DFT results

Q: What does r2SCAN meta-GGA give for LiAgF2 [R-3m, No. 166] (remark: without LO-TO splitting)?
A: The highest Γ-point phonon frequency is 489 1/cm.